formula & space group & case & method & average outward movement of the atoms coordinating the defect site [Å] & maximum host-atom displacement [Å] \\
\hline
AgRuSc$_4$ & P4/mmm & neutral silver monovacancy, 24 atoms/cell & r2SCAN & -0.046 & 0.074 \\
CuRaB$_2$O$_5$ & C2 & neutral boron monovacancy, 27 atoms/cell & r2SCAN & 0.161 & 0.495 \\
YSc4 & I4/mmm & neutral Y vacancy, 25-atom cell & r2SCAN & -0.014 & 0.293 \\
Al$_4$GaB$_3$N$_8$ & Cm & neutral gallium-on-aluminum antisite (site 4 of 4), 32 atoms/cell & HSE06 & 0.045 & 0.052 \\
TaSc$_2$LiO$_6$ & R3 & neutral oxygen monovacancy (4-fold site), 70 atoms/cell & HSE06 & 0.095 & 0.384 \\
ordered La$_3$SnTe$_{1.5}$S$_{0.5}$ & P$\bar{1}$ & neutral lanthanum monovacancy (next to 3 Sn and 3 Te), 36 atoms/cell & r2SCAN & -0.018 & 0.078 \\
Sr$_2$B$_2$S$_5$ & P1 & neutral boron-on-sulfur antisite (site 3 of 5), 36 atoms/cell & r2SCAN & 0.046 & 0.300 \\
InCu$_2$TlCl$_6$ & R$\bar{3}$ & neutral chlorine-on-indium antisite, 40 atoms/cell & PBEsol & 0.238 & 0.290 \\